Computed values

HSE06 gives Y5Sc4In4 in I4/m a theoretical band-gap energy of 0.00 eV.

PBEsol predicts that La4NiPdN4 in Cmmm has an aggregate shear-wave velocity VS of 2.704 km/s and a Debye temperature derived from elastic moduli of 350.3 K.

r²SCAN gives neutral Vac_Cu (11-fold site) in intermetallic Cu3In2 in P-3m1 (supercell size: 45 atoms) a mean radial displacement of the defect's first coordination shell (positive outward) of -0.057 angstrom and a maximum host-atom displacement Δr_max of 0.357 angstrom.

HSE06 gives Ni substituting for Li (site 1 of 2) in Li2PbGeCl6 in R3 (1 in 6) (remark: doubtful) a theoretical largest energy gap near the Fermi level of 2.029 eV.

HSE12s predicts that the (10-11) intermetallic Ta2Mo5 surface in R-3m (7.6 Å thick film) has an average DOS within approximately ±0.2 eV of the Fermi level of 0.684 states/eV per atom.

PBEsol+DMFT gives intermetallic CoSn in Pm-3m a largest screened d-shell local moment in the paramagnetic phase of 0.347 μB, a largest instantaneous d-shell magnetic moment of 1.351 μB and a ratio of the quasiparticle effective mass to the band mass of 1.601.

LDA gives neutral Y_In in yttrium indium oxide (Y4In2O) in I4/mmm (supercell size: 35 atoms) an average DOS within approximately ±0.4 eV of the Fermi level of 0.723 states/eV per atom.

SG4 predicts that a two-dimensional crystal of BiSbSe3 in Pmn2_1 (3-layer stack) has a harmonic mean of the directional hole effective masses of 0.603 m₀.

HSE12s gives a (100) thin film of intermetallic V2MnPd8 (roughly 13 angstroms thick, using the ordered phase's crystallographic axes) a theoretical band-gap energy of 0.00 eV.

PBEsol predicts that the (010) Cd3SeTe2 surface in Cc (20.2 Å thick film) has a CBM depth below vacuum of 4.40 eV.

rVV10 gives Bi_Te in Hf3S5Te in P3m1 (sublattice concentration 1/4) (remark: doubtful) an average DOS within approximately ±0.4 eV of the Fermi level of 0.253 states/eV per atom.

PBEsol gives the (101) surface of Ti2TaNi2Al5 in P4/mbm (3.6 Å film) an average DOS within approximately ±0.2 eV of the Fermi level of 0.831 states/eV per atom.